With PBEsol against the same mixture relaxed again, we obtain for AlB2-type TaB2 (#191) (compare: mixture) an energy above the competing phase assemblage at the GGA-PBEsol level of 32 meV per atom.

Calculations on Pd4CaTe2 (#136) (compare: mixture) with PBEsol against the same mixture relaxed again yield an energy above the competing phase assemblage at the GGA-PBEsol level of -1 meV per atom.

Calculations on ZnBaOTe (#186) (compare: mixture) with PBEsol against the same mixture relaxed again yield an energy above the competing phase assemblage at the GGA-PBEsol level of -29 meV per atom.

Calculations on TiBi2O5 (#36) (compare: mixture) with PBEsol against the same mixture relaxed again yield an energy above the competing phase assemblage at the GGA-PBEsol level of 18 meV per atom.